[HSE06-D3(BJ)//r²SCAN+rVV10] hydroxylated anatase-phase TiO2 (001), terminal OH site density 4.7 per nm², reaction O-H* + O-Ti(NEtMe)3* → (O)2Ti(NEtMe)2* + HNEtMe (later ligand exchange; following O-H* + Ti(NEtMe)4 → O-Ti(NEtMe)3* + HNEtMe; the grafted Ti is bonded to one O of the surface), 1.28 nm² cell (remark: r2SCAN+rVV10 missed its lab check on barriers; may be largely strain; the forward barrier counts from a state in which a bond has already changed; the starting surface has a lower form): activation barrier (from an intermediate) = 0.20 eV, reverse barrier (from an intermediate) = 0.34 eV, overall barrier (largest rise from any state to a later one, desorption included) = 0.31 eV
[r²SCAN-D4//rev-vdW-DF2] gaseous Zn4(C5H9O2)4(Et)4 in the saturated vapor over solid Zn4(C5H9O2)4(Et)4 (C5H9O2 has SMILES [O-]CC1CCCO1), molecular crystal, space group I41/a, 2 formula units per primitive cell (remark: the same calculation in rev-vdW-DF2 missed its lab check on differences between like compounds; melting and decomposition are ignored; this method overstates metal-organics' vapor pressures, on average over tenfold): mole fraction (at the temperature where the vapor pressure is 1 Torr) = 0.91
[DFT (r2SCAN)] wurtzite gallium(III) nitride [P63mc], defect pair of Cd at the Ga position and Si at the Ga position, charge 0, C1 symmetry, local vibrational mode: the 6th highest of 10 found about its light atoms, mostly of atoms other than the defect's Si, in a phonon gap (remark: its lab check passed, but had no case like this; the defect has a further local mode, which wasn't calculated): harmonic wavenumber = 516 cm-1
[r²SCAN+rVV10] β-Si3N4(0001) with NH2 and NH coverages of 6.0 and 6.0 nm⁻², etch step (*N)2(*NH)SiH + HF(g) + H2O(g) → (*N)2(*NH)SiF + H2(g) + H2O(g) (HF replacing H, with H2O as the proton's relay), 1.50 nm² cell (remark: this method missed its lab check on barriers; a higher saddle may lie on the way): activation barrier (from the adsorbed state) = 2.02 eV
[r²SCAN+rVV10] layered hexagonal (held flat) BeO with Mg on 8.33% of the cation sites, stress-free, one quasi-random Be44Mg4O48 cell: effective coordination number of Be = 3.0, mean bond length of Be = 1.566 Å, effective coordination number of Mg = 3.8, mean bond length of Mg = 1.892 Å, effective coordination number of O = 2.8, mean bond length of O = 1.570 Å
[hybrid DFT (HSE06)] α-quartz silicon dioxide [P3221], defect pair of C at the O position and Cu in an interstitial position, in its lowest form at each charge (remark: the spin is unsure; the supercell may bias an open shell's anisotropy; not checked against measurements): slope of the formation energy with tensile biaxial strain in the (001) plane (charge +1, Fermi level at the valence band top) = -78 meV/%, slope of the formation energy with tensile strain under uniaxial stress along [100] (charge +1, Fermi level at the valence band top, minimum over orientations) = -61 meV/%, slope of the formation energy with tensile strain under uniaxial stress along [100] (charge +1, Fermi level at the valence band top, maximum over orientations) = -21 meV/%
[RPBE ΔSCF on r²SCAN+rVV10 geometries] bare Pt(111), Ge atom (in GeH; bonded to H, and to 3 Pt of the surface) of reacted GeH4 (split into GeH (on Pt) and 3 × H (on Pt)), coverage 0.94 per nm² (remark: not checked against measurements; a 3p hole stands in for the 3d one; other products may be lower): core-level Ge 3d5/2 binding-energy shift (relative to Ge bonded to 4 H in gaseous GeH4, after adding the adsorbate-free surface's work function) = -1.80 eV
[DD-PBE0 on HSE06 geometries] zinc-blende gallium(III) phosphide [F-43m], Cu at the Ga position, charge 0, spin 1, about C3v symmetry, nucleus: P with 4 Ga at 2.36 to 2.37 Å, 5.98 Å from the atom with the most spin, mean of 3 alike (remark: sensitive to the k-mesh; the isotropic part lacks core polarization): isotropic ³¹P hyperfine coupling a = 5.24 MHz, axial ³¹P hyperfine coupling b (A∥ = a + 2b) = 4.29 MHz
[PBEsol on r²SCAN geometries] an extra Be atom in amorphous NbN, relaxed from the largest voids, mean over sites (remark: the same calculation in r2SCAN missed its lab check; a learned potential made the glass; the glass settled further at some sites; single hops understate the barrier to diffusion): barrier of the easiest single hop = 1.34 eV, solution energy at the easiest hop's saddle (against bulk Be) = 0.94 eV
[LAK on r²SCAN geometries] amorphous In-Zn oxide (In:Zn = 2:1), Zn atom (bonded to 5 O; to 4 O without the defect; 2.50 Å from the defect) at interstitial H (charge -1; as a hydroxyl; nearest metals Zn at 2.5 Å, Zn at 2.7 Å, In at 2.7 Å, In at 3.0 Å and In at 3.0 Å) (remark: such values missed their lab check; a learned potential made the glass; the structure isn't a minimum in HSE06; it may ionize in a larger cell; metals trap two of the electrons, and in HSE06 such forms are almost never as stable as charge +1; includes a lasting rearrangement of the glass): quadrupole coupling C_Q of ⁶⁷Zn = 22.4 MHz
[RPBE on PBEsol geometries] cubic elemental silver [Fm-3m], Ni on Ag's site at the 1/2⟨110⟩ edge dislocation, Burgers vector 1/2⟨110⟩, line along ⟨112⟩, glide plane (111), one defect per 9.9 Å of line (remark: the same calculation in r2SCAN missed its lab check): binding energy to the dislocation (positive if they attract) = 0.13 eV
[HSE06 on r²SCAN+rVV10 geometries] P21/c HfO2 with 6.25% of the cations replaced by La and 6.25% by Ta, clamped to the polar phase's (001) plane at -2% biaxial strain, in its own lowest orientation, one quasi-random Hf28La2Ta2O64 cell (remark: not checked against measurements): theoretical band gap (counting any defect levels) = 5.22 eV
[rev-vdW-DF2] solid Os(C9H12)(acac)2 (C9H12 has SMILES C1=CC2CC=CC(C1)C2), molecular crystal, space group P-1, 2 formula units per primitive cell, hypothetical packing copied from the Ru analogue: density = 1.942 g/cm³, lowest optical phonon wavenumber at Γ = 20 cm-1
[r²SCAN with semicore states] amorphous Ga-Zn oxide (Ga:Zn = 1:2), Zn atom (bonded to 4 O at 1.91 to 2.03 Å), defect-free, quenched sample 4 (remark: such values missed their lab check; a learned potential made the glass): quadrupole coupling C_Q of ⁶⁷Zn = -22.2 MHz
[LAK on r²SCAN geometries] In-Zn-O in the amorphous phase (In:Zn at. ratio 1:1), O atom (bonded to 3 In; 3.32 Å from the defect) at an O vacancy (charge 0; the missing O was bonded to 4 In; nearest metals In at 1.4 Å, In at 2.0 Å, In at 2.4 Å, In at 2.5 Å and Zn at 3.3 Å) (remark: such values missed their lab check; a learned potential made the glass): quadrupole coupling C_Q of ¹⁷O = 5.71 MHz
[r²SCAN + T-matrix and Boltzmann transport] 4H-silicon carbide [P63mc], W at the C position, 4H polytype, hexagonal (h) C site, charge +2, W relaxed off the site, like an interstitial beside a vacancy, no free-carrier scattering, averaged over directions (remark: this method missed its lab check on dopants that give free carriers; the defect's scattering is probably a little low; rough, as it's largely extrapolated to long waves): lattice thermal conductivity at 300 K (1e21 defects/cm³) = 25.2 W/(m K)
[LAK on r²SCAN geometries] amorphous In-Ga-Zn-O (In:Ga:Zn = 1:3:2), O atom (bonded to 2 Ga and 1 Zn at 1.84 to 1.98 Å), defect-free, quenched sample 8 (remark: such values missed their lab check; a learned potential made the glass): quadrupole coupling C_Q of ¹⁷O = 5.18 MHz
[RPBE//rev-vdW-DF2] reaction Ir(EtCp)(cod)* → Ir(cyclo[CCH2CH2CHCHCH2CH2CH])(EtCp)* + H* on Ir(111) precovered with 5.6 CO per nm², 1.61 nm² cell, cod: 1,5-cyclooctadiene (remark: the barrier may be too high, as the path starts above the reactants' lowest state): energy of the transition state less that on the clean surface, both relative to the gas = 1.56 eV
[rev-vdW-DF2 with spin-orbit coupling] MoSe2, 5 layers, AbA/CaC/BcB/CaC/AbA stacking, sites lettered from the bottom, anions in capitals (remark: not checked against measurements): valence band maximum relative to the vacuum above (at Γ) = -5.270 eV, share of the valence band maximum on layer 1 from the bottom = 9 %, share of the valence band maximum on layer 2 from the bottom = 27 %, share of the valence band maximum on layer 3 from the bottom = 28 %, share of the valence band maximum on layer 4 from the bottom = 27 %, share of the valence band maximum on layer 5 from the bottom = 9 %
[TASK on r²SCAN geometries] Sb-doped InAs (F-43m, 2.8×10²⁰ cm⁻³, 1.56% of As sites substituted), periodic array of neutral dopants, at the undoped r2SCAN+rVV10 lattice, no spin-orbit coupling (remark: not checked against measurements): band velocity relative to the undoped band's (corrected for the array's band folding, conduction band, at the level that one electron per dopant would reach) = 1, spectral weight kept by the unfolded band (conduction band, at the level that one electron per dopant would reach) = 99 %, share of the band on Sb (conduction band, at the level that one electron per dopant would reach) = 0.5 %, share of the band on the replaced atom before doping (conduction band, at the level that one electron per dopant would reach) = 0.7 %
[hybrid DFT (HSE06)] orthorhombic silicon carbodiimide nitride [Aea2], Sb at the C position (remark: the host's gap may be too narrow; this method missed its lab check): transition level above valence band (0/-1) = 1.96 eV, transition level below conduction band (0/-1) = 3.82 eV
[B3LYP-D4/C-PCM] second intermediate species formed as HF splits the silicon–germanium bond of Si(GeH3)(OH)2-GeH3 (a cluster mimicking SiGe) in aqueous solution, 4 further explicit waters, etchant at 1 mol/L, associative path; at this point: with the bond broken and a new group on the center: Si-Ge distance (bond to the leaving group) = 4.196 Å, Si-F distance (new bond) = 1.628 Å, angle between the new bond and the bond to the leaving group = 146 degrees
[dielectric-dependent r²SCAN hybrid on r²SCAN geometries] cubic gallium antimonide [F-43m], C on Sb's site at the Sb core of the 90° Shockley partial, Burgers vector 1/6⟨112⟩, line along ⟨110⟩, glide plane (111), core structure: glide set, with the double-period reconstruction, one defect per 17.3 Å of line (remark: the same calculation in r2SCAN missed its lab check in Si; includes the potential of a charged line, which depends on the cell; an electronic state is unsure): binding energy to the dislocation (positive if they attract, charge -1) = 0.97 eV
[RPBE on r²SCAN geometries] orthorhombic zirconium disilicide [Cmcm], Li at the Zr position, rich limits set by the pure elements or spontaneous vacancies, ignoring other compounds (remark: not checked against measurements): solution energy (Zr-rich, Li from bulk Li) = 2.07 eV, solution energy (Si-rich, Li from bulk Li) = 0.41 eV